Computed values

r²SCAN gives the Zr-Ti-Ir compound ZrTiIr [Pnma] a states at the Fermi level per eV per atom of its element (Zr 4d) of 0.75, a states at the Fermi level per eV per atom of its element (Ti 3d) of 0.87 and a states at the Fermi level per eV per atom of its element (Ir 5d) of 0.19. r²SCAN predicts that the manganese tin vanadium selenide MnSnVSe₃ [Cmcm] has a states at the Fermi level per eV per atom of its element (Mn 3d) of 0.16, a states at the Fermi level per eV per atom of its element (Sn 5s) of 0.056, a states at the Fermi level per eV per atom of its element (Sn 5p) of 0.20, a states at the Fermi level per eV per atom of its element (V 3d) of 1.17 and a states at the Fermi level per eV per atom of its element (Se 4p) of 0.19.